According to rev-vdW-DF2, N₂S₇ [P1̄, triclinic] (remark: doubtful) has a CBM effective mass of 1.17 m0. According to r²SCAN+rVV10, Ni₆Ti₇ [R3̄m, rhombohedral] (biaxial ε∥ = +1.5%, (0001) plane) has a density of states within about 0.4 eV of the Fermi energy of 1.177 states/eV per atom, an energy difference ΔE with respect to the unstrained lattice of 5.420 meV per atom and an average in-plane normal stress (+ tensile, − compressive) of 4.086 GPa. According to r2SCAN, MnFe5Pt2 [Pmmm] has a volume of 13.4 Å³/atom. At the RPA@r²SCAN level, AuNiP [P4/nmm, tetragonal] (remark: doubtful: it includes the strain energy of another functional's geometry) shows an E_form of 0.02 eV atom⁻¹. According to TM, Ga₂IrLa [Cmcm, orthorhombic] has a density of states within about 0.2 eV of the Fermi energy of 0.649 states/eV per atom. At the HSE06 level, Ge₂Mn₃Pb [P6/mmm, hexagonal] shows a density of states within about 0.2 eV of the Fermi energy of 0.496 states/eV per atom, a near-EF spin polarization of -12.69 % and a maximum site-projected spin moment of 3.331 Bohr magnetons. According to HSEsol, W5RuNi2 [P-4m2] has a computed electronic band gap of 0.00 eV. According to GW (G₀W₀@HSE06), TeZn [P6₄22, hexagonal] (biaxial ε∥ = -3%, (101̄0) plane) has a computed Eg^dir of 1.461 eV. In experiments on unstrained TeZn (F-43m), the band gap is 2.26 eV (bulk).